compound	symmetry	system	functional	volume per atom [Å³ per atom]
TaRuCo2	#139	(001) biaxial strain, ε = +0.8%	DFT-r2SCAN	12.8
Sc3TiSn2N2	#156	(0001) biaxial strain, ε = -0.8%	SevenNet-l3i5 (machine-learned potential)	16.5